polar orthorhombic (Pca21) HfO2 with Zr on 50% of the cation sites, with the dopants filling adjacent cation planes in turn, normal to the polar phase's a axis, stress-free, Hf16Zr16O64 cell, single domain, axis 1 the long one and 3 along the polarization as counted from fluorite; r2SCAN+rVV10 (remark: not checked against measurements); elastic stiffness constant C11: 397 GPa; elastic stiffness constant C22: 403 GPa; elastic stiffness constant C33: 390 GPa; elastic stiffness constant C23: 130 GPa; elastic stiffness constant C13: 116 GPa; elastic stiffness constant C12: 154 GPa
polar orthorhombic (Pca21) ZrO2 with Ba on 3.12% of the cation sites and compensating vacancies on 1.56% of the O sites, stress-free, one quasi-random Zr31BaO63 cell, single domain, axis 1 the long one and 3 along the polarization as counted from fluorite; DFT-HSE06 (remark: not checked against measurements); elastic stiffness constant C11: 329 GPa; elastic stiffness constant C22: 366 GPa; elastic stiffness constant C33: 371 GPa; elastic stiffness constant C23: 120 GPa; elastic stiffness constant C13: 94 GPa; elastic stiffness constant C12: 122 GPa
B-substituted wurtzite GaN (20.8% cation-site substitution), unstressed single-domain crystal, disorder represented by a single Ga₃₈B₁₀N₄₈ quasirandom cell; DFT (LDA) (remark: not checked against measurements); elastic stiffness constant C11: 425 GPa; elastic stiffness constant C12: 149 GPa; elastic stiffness constant C13: 107 GPa; elastic stiffness constant C33: 376 GPa; elastic stiffness constant C44: 113 GPa
wurtzite Al0.75Sc0.25N with Mg on 2.08% of the cation sites and O on 2.08% of the anion sites, stress-free, one quasi-random Al35Sc12MgN47O cell, single domain; DFT-HSE06 (remark: not checked against measurements); elastic stiffness constant C11: 328 GPa; elastic stiffness constant C12: 146 GPa; elastic stiffness constant C13: 130 GPa; elastic stiffness constant C33: 240 GPa; elastic stiffness constant C44: 106 GPa
wurtzite Ga0.75Sc0.25N with Al on 50% of the cation sites, stress-free, one quasi-random Al24Sc12Ga12N48 cell, single domain; DFT-r2SCAN (remark: not checked against measurements); elastic stiffness constant C11: 320 GPa; elastic stiffness constant C12: 144 GPa; elastic stiffness constant C13: 123 GPa; elastic stiffness constant C33: 260 GPa; elastic stiffness constant C44: 96 GPa
ZrO₂ (polar orthorhombic, No. 29) doped with Ga and Ta on 3.12% and 3.12% of the cation sites respectively, zero external stress, one Zr₃₀GaTaO₆₄ SQS supercell, one domain, index 1 for the long axis and 3 for the polar axis, pointing along P relative to fluorite; DFT-r2SCAN (remark: not checked against measurements); elastic stiffness constant C11: 322 GPa; elastic stiffness constant C22: 378 GPa; elastic stiffness constant C33: 380 GPa; elastic stiffness constant C23: 124 GPa; elastic stiffness constant C13: 92 GPa; elastic stiffness constant C12: 120 GPa
wurtzite GaN with 12.5% Mg and 4.17% Mo on the cation sublattice, unstressed single-domain crystal, disorder represented by a single Ga₄₀Mg₆Mo₂N₄₈ quasirandom cell; DFT-PBEsol (remark: not checked against measurements); elastic stiffness constant C11: 301 GPa; elastic stiffness constant C12: 121 GPa; elastic stiffness constant C13: 93 GPa; elastic stiffness constant C33: 306 GPa; elastic stiffness constant C44: 79 GPa
B-substituted wurtzite AlN (8.33% cation-site substitution), unstressed single-domain crystal, disorder represented by a single Al₄₄B₄N₄₈ quasirandom cell; DFT (LDA) (remark: not checked against measurements); elastic stiffness constant C11: 414 GPa; elastic stiffness constant C12: 148 GPa; elastic stiffness constant C13: 118 GPa; elastic stiffness constant C33: 385 GPa; elastic stiffness constant C44: 122 GPa
polar orthorhombic (Pca21) Hf0.5Zr0.5O2 with Pb on 3.12% of the cation sites and compensating vacancies on 1.56% of the O sites, stress-free, one quasi-random Zr16Hf15PbO63 cell, single domain, axis 1 the long one and 3 along the polarization as counted from fluorite; r2SCAN+rVV10 (remark: not checked against measurements); elastic stiffness constant C11: 373 GPa; elastic stiffness constant C22: 372 GPa; elastic stiffness constant C33: 370 GPa; elastic stiffness constant C23: 120 GPa; elastic stiffness constant C13: 108 GPa; elastic stiffness constant C12: 140 GPa
Hf₀.₅Zr₀.₅O₂ (polar orthorhombic Pca2₁) doped with Y on 12.5% of the cation sublattice and charge-balanced by vacancies on 3.12% of O sites, (001) film with ε_xx = ε_yy = -2% in the film plane, one quasirandom Hf₁₄Zr₁₄Y₄O₆₂ supercell, monodomain, index 1 for the long axis, index 3 for the polarization direction relative to fluorite; r2SCAN+rVV10 (remark: not checked against measurements); elastic stiffness constant C11: 392 GPa; elastic stiffness constant C22: 396 GPa; elastic stiffness constant C33: 421 GPa; elastic stiffness constant C23: 154 GPa; elastic stiffness constant C13: 139 GPa; elastic stiffness constant C12: 195 GPa
ZrO₂ (polar orthorhombic, No. 29) doped with La and Nb on 6.25% and 6.25% of the cation sites respectively, (001) film with ε_xx = ε_yy = +2% in the film plane, one quasirandom Zr₂₈La₂Nb₂O₆₄ supercell, monodomain, index 1 for the long axis, index 3 for the polarization direction relative to fluorite; DFT-PBEsol (remark: not checked against measurements); elastic stiffness constant C11: 188 GPa; elastic stiffness constant C22: 323 GPa; elastic stiffness constant C33: 314 GPa; elastic stiffness constant C23: 102 GPa; elastic stiffness constant C13: 57 GPa; elastic stiffness constant C12: 54 GPa
polar orthorhombic (Pca21) ZrO2 with B on 6.25% of the cation sites and compensating vacancies on 1.56% of the O sites, stress-free, one quasi-random Zr30B2O63 cell, single domain, axis 1 the long one and 3 along the polarization as counted from fluorite; DFT-r2SCAN (remark: not checked against measurements); elastic stiffness constant C11: 325 GPa; elastic stiffness constant C22: 345 GPa; elastic stiffness constant C33: 343 GPa; elastic stiffness constant C23: 123 GPa; elastic stiffness constant C13: 107 GPa; elastic stiffness constant C12: 129 GPa
wurtzite AlN with 8.33% Ca and 8.33% Si on the cation sublattice, unstressed single-domain crystal, disorder represented by a single Al₄₀Ca₄Si₄N₄₈ quasirandom cell; DFT (LDA) (remark: not checked against measurements); elastic stiffness constant C11: 347 GPa; elastic stiffness constant C12: 136 GPa; elastic stiffness constant C13: 116 GPa; elastic stiffness constant C33: 321 GPa; elastic stiffness constant C44: 99 GPa
Pca2₁ HfO₂, (101) layer strained biaxially by +1%, no domain walls, long axis as 1 and polarization direction as 3, fluorite taken as the nonpolar reference; r2SCAN+rVV10 (remark: not checked against measurements); elastic stiffness constant C11: 386 GPa; elastic stiffness constant C22: 419 GPa; elastic stiffness constant C33: 404 GPa; elastic stiffness constant C23: 129 GPa; elastic stiffness constant C13: 109 GPa; elastic stiffness constant C12: 141 GPa
Al–Sc co-doped polar o-phase Hf₀.₅Zr₀.₅O₂ (Pca2_1) with Al on 3.12% and Sc on 3.12% of cation sites, compensated by vacancies on 1.56% of O sites, zero external stress, one Hf₁₅Zr₁₅AlScO₆₃ SQS supercell, one domain, index 1 for the long axis and 3 for the polar axis, pointing along P relative to fluorite; DFT-PBEsol (remark: not checked against measurements); elastic stiffness constant C11: 338 GPa; elastic stiffness constant C22: 374 GPa; elastic stiffness constant C33: 376 GPa; elastic stiffness constant C23: 125 GPa; elastic stiffness constant C13: 104 GPa; elastic stiffness constant C12: 134 GPa
polar orthorhombic (Pca21) HfO2 with Si on 6.25% of the cation sites and uncompensated vacancies on 1.56% of the O sites, stress-free, one quasi-random Hf30Si2O63 cell, single domain, axis 1 the long one and 3 along the polarization as counted from fluorite; DFT-PBEsol (remark: not checked against measurements); elastic stiffness constant C11: 326 GPa; elastic stiffness constant C22: 376 GPa; elastic stiffness constant C33: 369 GPa; elastic stiffness constant C23: 135 GPa; elastic stiffness constant C13: 102 GPa; elastic stiffness constant C12: 133 GPa